| crystal | space group | case | functional | total magnetic moment change ΔM upon vacancy formation [μ_B] |
|---|---|---|---|---|
| hafnium molybdenum silicide (HfMoSi) | #62 | neutral hafnium vacancy | r²SCAN | 0.00 |
| GaGeS | #164 | neutral sulfur vacancy | r2SCAN+rVV10 | 0.00 |